First-principles data

With r²SCAN, we obtain for intermetallic Ba5Mg4Au4 [No. 87] a crystallographic density D_x of 6.52 g/cc, an E_hull (compound itself excluded from the hull) of 32 meV per atom, a cohesive energy of the solid of 2.88 eV per atom and an electronic density of states at the Fermi level N(E_F) of 0.74 per eV per atom. Calculations on Ca11Fe2N10 [Cm] with r²SCAN yield a crystallographic density D_x of 2.87 g/cc, an E_hull (compound itself excluded from the hull) of 39 meV per atom and a cohesive energy of the solid of 4.38 eV per atom. With r²SCAN, we obtain for intermetallic BaCa2Zn [No. 99] a crystallographic density D_x of 3.09 g/cc, an E_hull (compound itself excluded from the hull) of 27 meV per atom, a cohesive energy of the solid of 2.02 eV per atom and an electronic density of states at the Fermi level N(E_F) of 0.76 per eV per atom. Calculations on rubidium mercury oxide (Rb2HgO2) [No. 139] with r2SCAN+rVV10 yield a crystallographic density D_x of 5.67 g/cc, an E_hull (compound itself excluded from the hull) of -237 meV per atom and a cohesive energy of the solid of 2.81 eV per atom. Calculations on intermetallic ZrFe3 [No. 194] with r2SCAN+rVV10 yield a crystallographic density D_x of 7.59 g/cc, an E_hull (compound itself excluded from the hull) of 25 meV per atom, a cohesive energy of the solid of 5.32 eV per atom and an electronic density of states at the Fermi level N(E_F) of 0.48 per eV per atom. With r²SCAN, we obtain for intermetallic Zr2ZnIn3 [No. 65] a crystallographic density D_x of 7.87 g/cc, an E_hull (compound itself excluded from the hull) of 3 meV per atom, a cohesive energy of the solid of 3.74 eV per atom and an electronic density of states at the Fermi level N(E_F) of 0.41 per eV per atom. With r2SCAN+rVV10, we obtain for titanium tin oxide (TiSn2O4) [No. 135] a crystallographic density D_x of 5.46 g/cc, an E_hull (compound itself excluded from the hull) of 23 meV per atom and a cohesive energy of the solid of 5.55 eV per atom. With r²SCAN, we obtain for barium dysprosium copper telluride (BaDyCuTe3) [No. 63] a crystallographic density D_x of 6.57 g/cc and an E_hull (compound itself excluded from the hull) of -31 meV per atom. Calculations on barium copper sulfide (BaCu2S2) [No. 164] with r²SCAN yield a crystallographic density D_x of 5.44 g/cc and a cohesive energy of the solid of 4.18 eV per atom. With r²SCAN, we obtain for titanium aluminum oxide (Ti3AlO) [No. 63] a crystallographic density D_x of 4.52 g/cc, an E_hull (compound itself excluded from the hull) of 2 meV per atom, a cohesive energy of the solid of 5.48 eV per atom and an electronic density of states at the Fermi level N(E_F) of 0.57 per eV per atom. With r2SCAN+U, we obtain for ordered K1.5Na0.5FeO4 [No. 164] a crystallographic density D_x of 2.92 g/cc and an E_hull (compound itself excluded from the hull) of 89 meV per atom. With r2SCAN+rVV10, we obtain for yttrium tin sulfide (Y12Sn5S28) [No. 1] a crystallographic density D_x of 4.25 g/cc, an E_hull (compound itself excluded from the hull) of 35 meV per atom and a cohesive energy of the solid of 5.21 eV per atom. With r2SCAN+rVV10, we obtain for CuAlP2S6 [No. 5] a crystallographic density D_x of 2.99 g/cc, an E_hull (compound itself excluded from the hull) of 20 meV per atom and a cohesive energy of the solid of 3.87 eV per atom. Calculations on zirconium molybdenum silicide (Zr2MoSi2) [No. 127] with r²SCAN yield a crystallographic density D_x of 6.49 g/cc, an E_hull (compound itself excluded from the hull) of 7 meV per atom, a cohesive energy of the solid of 6.10 eV per atom and an electronic density of states at the Fermi level N(E_F) of 0.31 per eV per atom. Calculations on niobium vanadium carbide (Nb2VC2) [No. 12] with GGA-PBEsol yield a crystallographic density D_x of 7.24 g/cc, an E_hull (compound itself excluded from the hull) of 43 meV per atom and an electronic density of states at the Fermi level N(E_F) of 0.46 per eV per atom. With r²SCAN, we obtain for holmium rhodium silicide (HoRh2Si2) [No. 139] a crystallographic density D_x of 8.82 g/cc, an E_hull (compound itself excluded from the hull) of -101 meV per atom and an electronic density of states at the Fermi level N(E_F) of 0.42 per eV per atom.